{"formula": "Mn2P2S3Se3", "sg": "Cm", "case": "-0.5% biaxial strain in the (001) plane", "xc": "rev-vdW-DF2", "lattice constant a [Å]": 6.134, "unit-cell edge length b [Å]": 10.63, "unit cell dimension c [Å]": 6.890, "ρ [g/cm³]": 3.909, "mean distance to the closest neighbouring atom [Å]": 2.200, "shortest P–neighbor distance in the first coordination shell [Å]": 2.047}
{"formula": "AuKO6Se", "sg": "P312, no. 149", "xc": "SevenNet-0 (machine-learned potential)", "lowest q = 0 optical phonon frequency ν_opt (minus sign if imaginary) [cm⁻¹]": 100.1}
{"formula": "AgNaS", "sg": "Cmcm, no. 63", "xc": "PET-OMAD-S (machine-learned potential)", "V/N [Å^3/atom]": 20.6}
{"formula": "BiHfNaO6Ti", "sg": "F-43m, no. 216", "xc": "PBEsol", "formation enthalpy [eV atom⁻¹]": -2.45}
{"formula": "AgBr2In", "sg": "P-3m1, no. 164", "case": "+4.5% (0001) biaxial strain", "xc": "PBE", "V/N [Å^3/atom]": 31.5}
{"formula": "In3Al3P4As2", "sg": "Cm", "xc": "PBE", "orientationally averaged effective hole mass (harmonic average) [m_e]": 0.201}
{"formula": "TaMo3S7Te", "sg": "Cm", "case": "-0.5% biaxial strain in the (100) plane", "xc": "PBE+D3(BJ)", "V/N [Å^3/atom]": 18.3}
{"formula": "MoSSe", "case": "sheet", "xc": "rSCAN", "remark": "doubtful", "E_vac − E_VBM [eV]": 6.29}
{"formula": "N3NbZr2", "sg": "P-6m2, no. 187", "xc": "PET-MAD-S 1.6 (machine-learned potential)", "formation enthalpy [eV atom⁻¹]": -1.51}
{"formula": "HfO4Zr", "sg": "P-4m2, no. 115", "case": "+0.8% [001] uniaxial strain", "xc": "PBE", "V/N [Å^3/atom]": 11.5}
{"formula": "CsF2K", "sg": "P4/mmm, no. 123", "case": "constrained to the CsRbF2 lattice", "xc": "r²SCAN+D3(BJ)", "theoretical minimum direct band gap [eV]": 5.788}
{"formula": "Al13Ge4V4", "sg": "F-43m, no. 216", "xc": "PBE", "lattice constant a [Å]": 11.23}
{"formula": "L10 CuNi", "case": "-2.4% (001) biaxial strain", "xc": "PET-OMat-S (machine-learned potential)", "E(ε) − E(0) [meV atom⁻¹]": 7.565, "average in-plane stress (σ_xx + σ_yy)/2 (tensile > 0) [GPa]": -4.861}
{"formula": "AlGaO3", "sg": "Cm, no. 8", "case": "-0.75% (001) biaxial strain", "xc": "PBEsol", "V/N [Å^3/atom]": 9.9}
{"formula": "Cr5NiTe6", "sg": "P-3m1", "xc": "PET-OMat-S (machine-learned potential)", "C44 [GPa]": 28.96, "VRH Poisson's ratio": 0.289, "polycrystalline longitudinal sound velocity [km/s]": 3.472, "shear sound speed (polycrystalline) [km/s]": 1.891, "elastic-constant Debye temperature T_D [K]": 223.4}
{"formula": "Al3As2Sb", "sg": "P3m1, no. 156", "xc": "PBEsol+D3", "V/N [Å^3/atom]": 24.5}
{"formula": "Hf2WTiO8", "sg": "Pm", "case": "-2.4% biaxial strain in the (001) plane, other dimensions held", "xc": "PBEsol", "mean distance to the closest neighbouring atom [Å]": 1.966, "shortest W–neighbor distance in the first coordination shell [Å]": 1.896, "maximum first-shell W–neighbour separation r_max [Å]": 2.022}
{"formula": "cubic Cl3CsGe", "sg": "Pm-3m, no. 221", "xc": "PET-OMat-S (machine-learned potential)", "polycrystalline longitudinal sound velocity [km/s]": 3.659, "shear sound speed (polycrystalline) [km/s]": 2.024, "elastic-constant Debye temperature T_D [K]": 214.7}
{"formula": "AsMgNa", "sg": "P4/nmm, no. 129", "case": "+1.5% [001] uniaxial strain", "xc": "PBE", "remark": "doubtful", "relative permittivity ε_r (electronic contribution, averaged over directions)": 8.697}
{"formula": "Cu2S", "sg": "Fm-3m, no. 225", "xc": "PET-OMat-S+D3(BJ) (machine-learned potential)", "K_0 [GPa]": 128}
{"formula": "As4Mg3Pt3", "sg": "P-43m, no. 215", "xc": "PBEsol", "remark": "without LO-TO splitting", "maximum zone-center phonon frequency (no LO-TO splitting) [cm⁻¹]": 266}
{"formula": "Mg3O7Zn4", "sg": "R3m, no. 160", "case": "ordered, space group R3m, 29% unlike pairs", "xc": "MACE-MPA-0 (machine-learned potential)", "Voigt–Reuss–Hill shear modulus [GPa]": 44.96, "VRH Young's modulus [GPa]": 120.3, "C11 [GPa]": 203.1, "C12 [GPa]": 92.92, "C13 [GPa]": 76.41, "C33 [GPa]": 215.8}
{"formula": "InGaAl4N6", "sg": "P3m1", "case": "+1.5% biaxial strain in the (0001) plane", "xc": "HSE06@PBE", "theoretical minimum direct band gap [eV]": 2.691}
{"formula": "PbTe2Zn", "sg": "R3m, no. 160", "xc": "rev-vdW-DF2", "average electron effective mass [m_e]": 0.38}